Simulation summary

Ru(dmbd)(CO)3* → Ru(CO)3* + dmbd* step on a ruthenium(0001) surface precovered with 7.5 CO per nm², 1.59 nm² cell, dmbd: 2,3-dimethylbutadiene | harmonic transition-state theory on r2SCAN+rVV10//rev-vdW-DF2 (remark: the same calculation in rev-vdW-DF2 missed its lab check on clean surfaces' barriers; DFT didn't follow the whole path; an earlier saddle may be higher; may be too fast, as any rise to the separated fragments isn't counted) | lg(k_fwd/s⁻¹) at 200 °C: -9.4 | lg(k_fwd/s⁻¹) at 300 °C: -5.6 | lg(k_fwd/s⁻¹) at 400 °C: -3.0 | decadic logarithm of the reactive sticking coefficient at 300 °C in the absence of blocking by the layer: 0.0